First-principles data

| crystal | space group | theory | remark | net spin moment [μB per atom] |
|---|---|---|---|---|
| CuFeS2 | I-42d | r2SCAN+rVV10 | - | 0.0 |
| Zn3Ni2Ca | P6/mmm | r²SCAN | - | 0.0 |
| Lu2NO2Cl5 | P1 | rev-vdW-DF2 | - | 0.0 |
| LaRu6Pd2Ga8 | I4/mmm | r²SCAN | - | 0.0 |
| ZnCu2GeO4 | Pmn2_1 | r2SCAN+rVV10 | - | 0.0 |
| Sr8Sb4H2O | I4/mmm | r2SCAN+rVV10 | - | 0.0 |
| NbTa2O3 | P4/mmm | r²SCAN | - | 0.0 |
| Al2CaTe4 | I-4 | r²SCAN | - | 0.0 |
| Al3Ga2 | P4/mmm | r²SCAN | - | 0.0 |
| SnNbSe2 | P-6m2 | r2SCAN+rVV10 | - | 0.0 |
| KAuF6 | R-3 | r²SCAN | - | 0.0 |
| PdLi3HF2 | R3m | r²SCAN | - | 0.0 |
| LiGeON | Pnma | r²SCAN | - | 0.0 |
| NaMnP | P4/nmm | r2SCAN+rVV10 | - | 0.0 |
| Pt3Zn2O8 | C2/m | r²SCAN | - | 0.0 |
| chalcostibite CuSbS2 | Pnma | r2SCAN+D4 | - | 0.0 |
| CuKS | P4/nmm | r²SCAN | - | 0.0 |
| AlBe2LiS4 | I-4 | r²SCAN | - | 0.0 |
| SnV3 | Cmcm | r²SCAN | - | 0.1 |
| full-Heusler TiFe2Ge | Fm-3m | r²SCAN | - | 0.0 |
| Ca2Br3F | Pnma | vdW-DF3-opt2 | - | 0.0 |
| Ti2ZrBi4O12 | Aea2 | r²SCAN | - | 0.0 |
| NbTaBi2O8 | C2 | r2SCAN+rVV10 | - | 0.0 |
| MoLiF6 | P-1 | r2SCAN+U | the magnetic order is undecided | 0.1 |